TaHfW2 (Fm-3m) by RPA@r2SCAN => ΔHf 0.1 eV atom⁻¹
Ba3SSe2 (P-3m1, no. 164), -1% biaxial strain in the (11-20) plane by evGW0@PBEsol => computed direct band gap 3.667 eV
Rh12ZrHfTi2 (I4/mmm, no. 139) by r²SCAN => ΔHf -0.7 eV atom⁻¹
AuAgCu6In4 (P3m1) by GGA-PBEsol => ΔHf 0.0 eV atom⁻¹
RhIrMnV (Pmmm, no. 47), +3% biaxial strain in the (001) plane by DFT-LDA => computed band-gap energy 0.0 eV
C11b AlCr2 (I4/mmm, no. 139), +2% uniaxial strain along [100] by r2SCAN+rVV10 => volume per atom 12 Å³/atom
CaGeBr6 (Fm-3m) by r²SCAN => computed direct band gap 0.280 eV
Ni4MnY2As3 (P-4m2, no. 115) by PBEsol+DMFT => highest long-lived on-site d-electron moment in the paramagnetic (PM) phase 3.473 Bohr magnetons, largest instantaneous d-electron local moment 3.635 Bohr magnetons
MgV5O12 (C2), +1% uniaxial strain along [100] by r²SCAN => volume per atom 13 Å³/atom
BaCaMg4As4 (Cmmm) by LAK (remark: doubtful: it includes the strain energy of another functional's geometry) => ΔHf -0.9 eV atom⁻¹
Ga5InPSb5 (P3m1, no. 156) by r²SCAN => G_VRH 32.17 GPa, isotropic Young's modulus in the Voigt–Reuss–Hill (VRH) scheme 80.44 GPa, elastic tensor component C11 99.00 GPa, elastic tensor component C12 33.15 GPa, elastic tensor component C13 26.08 GPa, elastic tensor component C33 115.0 GPa
AuCr3 (Pm-3n, no. 223), on the lattice of V3Au by HSE => magnetic moment per atom 2.2 μB per atom
V2TiWO8 (Cm, no. 8) by TM => density of electronic states g(E) within roughly 0.4 eV on either side of the Fermi level 0.303 states/eV per atom, spin polarisation in the vicinity of the Fermi level 54.94 %, largest local spin magnetic moment μ_spin 1.801 Bohr magnetons
Rh12Mn2WCr (I4/mmm, no. 139) by r²SCAN => volume per atom 14 Å³/atom
Bi2CuO6 (C2, no. 5) by HSE => magnetic moment per atom 0.1 μB per atom
anatase-type tin dioxide by DFT-LDA (remark: doubtful: it includes the strain energy of another functional's geometry) => ΔHf -1.9 eV atom⁻¹; vs lab value: SnO2 (rutile, P42/mnm): formation enthalpy -138.8 kcal/mol
Sn2SiGe2 (R3m, no. 160) by r²SCAN => lattice parameter along the a axis 4.229 angstrom, lattice parameter c 52.23 angstrom, mass density 5.059 g/cm^3, average nearest-neighbor distance ⟨dNN⟩ 2.540 angstrom, shortest Si nearest-neighbour distance 2.400 angstrom, longest center-to-vertex distance in the Si coordination polyhedron 2.595 angstrom
C20H16Cl4Cu4As4 (P-1, no. 2) by r2SCAN+rVV10 (remark: doubtful) => direction-averaged hole mass mh (harmonic mean) 6.661 m0
NiSnBi (R-3m) by HISS => density of electronic states g(E) within roughly 0.2 eV on either side of the Fermi level 0.262 states/eV per atom
Pd2Ni2GeTi (P4mm, no. 99) by RPA@r2SCAN => ΔHf -0.3 eV atom⁻¹
mercurous bromide (I4/mmm, no. 139), on the lattice of HgCl by HSEsol => effective mass of electrons 0.28 m0
Ba4SnGe3O12 (P1), +2% biaxial strain in the (001) plane, other dimensions held by TASK => computed band-gap energy 4.6 eV
SnCaSrGeSe4 (P1, no. 1) by r²SCAN => ΔHf -1.3 eV atom⁻¹
CsCl-type CoSi (Pm-3m), spins ferromagnetic by HSE => density of electronic states g(E) within roughly 0.4 eV on either side of the Fermi level 0.105 states/eV per atom, spin polarisation in the vicinity of the Fermi level 47.11 %, largest local spin magnetic moment μ_spin 1.078 Bohr magnetons
W4SeTe7 (Pm, no. 6), +2.4% uniaxial strain along [100], other dimensions held by HSE06@PBE => computed band-gap energy 1.1 eV
SnCuPd (P4/nmm, no. 129) by SOGGA => volume per atom 16 Å³/atom
LuGaB2O6 (R-3) by SevenNet-0 (machine-learned potential) => G_VRH 73.70 GPa, isotropic Young's modulus in the Voigt–Reuss–Hill (VRH) scheme 191.1 GPa, elastic tensor component C11 313.9 GPa, elastic tensor component C12 123.4 GPa, elastic tensor component C13 94.65 GPa, elastic tensor component C33 199.3 GPa
SnGe3Si6 (Imm2, no. 44) by PET-MAD-S 1.6 (machine-learned potential) => ΔHf 0.0 eV atom⁻¹
rock-salt lutetium bismuthide (Fm-3m, no. 225), -1.5% uniaxial strain along [001] by GGA-PBEsol => volume per atom 28 Å³/atom
Cr11Si5 (Pm-3m, no. 221) by r2SCAN+rVV10 (remark: doubtful) => magnetic moment per atom 0.6 μB per atom
CuPdLa2O6 (R-3, no. 148) by MACE-MPA-0 (machine-learned potential) => minimum optical phonon frequency ω_min at the Γ point (imaginary modes negative) 54.60 cm⁻¹
Ru2RhNiAl4 (P4mm) by r²SCAN (remark: doubtful) => density of electronic states g(E) within roughly 0.2 eV on either side of the Fermi level 0.459 states/eV per atom